We ran rev-vdW-DF2 on CuSb$_{4}$AlTe$_{8}$ (#12) and found that its lattice parameter a is 26.86 Å, its b-axis length is 4.239 Å, its c lattice constant is 7.311 Å, its volumetric mass density is 6.405 g/cm³, its average nearest-neighbor distance ⟨d$_{NN}$⟩ is 2.906 Å and its cell angle beta (conventional cell) is 95.35 °.

We ran DFT-PBEsol on PbHfO$_{3}$ (#99) and found that its lattice parameter a is 4.095 Å, its c lattice constant is 4.179 Å, its volumetric mass density is 10.28 g/cm³, its average nearest-neighbor distance ⟨d$_{NN}$⟩ is 2.131 Å, its minimum first-shell distance around O is 1.978 Å and its largest O–ligand distance in the first coordination shell is 2.201 Å.

When Sn$_{2}$SSe$_{3}$ (#6) (+0.8% strain applied along the [001] axis) is calculated with PBE+D3(BJ), the lattice parameter a is 5.931 Å, the b-axis length is 3.788 Å, the c lattice constant is 6.614 Å, the volumetric mass density is 5.659 g/cm³, the average nearest-neighbor distance ⟨d$_{NN}$⟩ is 2.668 Å and the minimum first-shell distance around S is 2.617 Å.

We ran DFT-PBEsol on Sn$_{3}$GeSi$_{2}$N$_{8}$ (#44) (biaxially strained by -0.8% in the (010) plane) and found that its lattice parameter a is 5.928 Å, its b-axis length is 6.094 Å, its c lattice constant is 8.425 Å, its volumetric mass density is 6.514 g/cm³, its average nearest-neighbor distance ⟨d$_{NN}$⟩ is 1.940 Å and its minimum first-shell distance around Si is 1.855 Å.